Calculated properties

Formula	Symmetry	Case	Functional	Remark	Result
Al6Si5	R-3c	on the lattice of Al6Ge5	r²SCAN	-	harmonic mean of the directional hole effective masses 0.364 m_e; polycrystalline shear modulus in the Voigt-Reuss-Hill approximation 49.62 GPa; Young's modulus (Voigt–Reuss–Hill average) 119.8 GPa; elastic stiffness constant C11 133.7 GPa; elastic stiffness constant C12 33.47 GPa
Rb2CaMgSb2	P-4m2	-1% strain applied along the [001] axis	PBEsol+D3	doubtful	harmonic mean of the directional hole effective masses 0.843 m_e
Cs2PtC6N6	P-31m	-	HSE	doubtful	harmonic mean of the directional hole effective masses 5.367 m_e
KRhGeS4	Imma	-	r²SCAN	doubtful	harmonic mean of the directional hole effective masses 1.582 m_e
C22H2F10O2S3	P-1	-	HISS	doubtful	harmonic mean of the directional hole effective masses 5.253 m_e
xenon (Xe)	P6_3/mmc	at a pressure of 6 GPa	r2SCAN+D3(BJ)	-	harmonic mean of the directional hole effective masses 0.836 m_e
Sr3TiGeO7	I4mm	lattice fixed to that of Sr3TiSnO7	HSEsol	doubtful	harmonic mean of the directional hole effective masses 1.522 m_e
1T-hafnium(IV) selenide	P-3m1	+4.5% [1-100] uniaxial strain, lateral dimensions fixed	r2SCAN+D3(BJ)	-	harmonic mean of the directional hole effective masses 0.606 m_e; σ (uniaxial, tension positive) 5.186 GPa
C14H8O2	P2_1/c	at a pressure of 0.5 GPa	r²SCAN	doubtful	harmonic mean of the directional hole effective masses 6.218 m_e
ScIn3S6	R-3	-	r²SCAN	-	harmonic mean of the directional hole effective masses 0.955 m_e
Zr2SnSSe5	P3m1	-	rev-vdW-DF2	doubtful: the gap is so narrow that the bands may be inverted	harmonic mean of the directional hole effective masses 0.275 m_e
CuH3NBr	P2_1	-	r²SCAN	doubtful	harmonic mean of the directional hole effective masses 2.193 m_e
Si3Ge5O16	P1	at 1.5 GPa	PBEsol+D3	-	harmonic mean of the directional hole effective masses 3.817 m_e
PbCd2ZnSe4	P1	-	GGA-PBEsol	-	harmonic mean of the directional hole effective masses 0.640 m_e
C10H10Br4N2Zn	P2_1/c	lattice fixed to that of C10H10Cl4N2Zn	rVV10	doubtful	harmonic mean of the directional hole effective masses 3.320 m_e
cesium sodium scandium chloride double perovskite	Fm-3m	-2% (001) biaxial strain	r²SCAN	doubtful	harmonic mean of the directional hole effective masses 1.625 m_e
Te2O2SeS	Pm	+1% biaxial strain in the (001) plane	DFT-LDA	-	harmonic mean of the directional hole effective masses 0.798 m_e
divanadium pentoxide (V2O5)	Pbam	lattice fixed to that of Ta2O5	GGA-PBEsol	doubtful	harmonic mean of the directional hole effective masses 5.556 m_e
LaSc3O6	Imm2	-0.5% (010) biaxial strain	mBJ	-	harmonic mean of the directional hole effective masses 1.367 m_e
rhombohedral perovskite lanthanum orthochromite	-	+3% (10-10) biaxial strain	GGA-PBEsol	doubtful	harmonic mean of the directional hole effective masses 5.879 m_e
ScTaN2O	Fmmm	-	r²SCAN	-	harmonic mean of the directional hole effective masses 0.394 m_e
alpha-cristobalite SiO2	P41212	-	GGA-PBEsol	-	harmonic mean of the directional hole effective masses 1.787 m_e
LiAl2IO6	R3	-	r²SCAN	doubtful	harmonic mean of the directional hole effective masses 2.243 m_e
tetragonal CHN	-	at a pressure of 4 GPa	MS-PBEl	doubtful	harmonic mean of the directional hole effective masses 2.048 m_e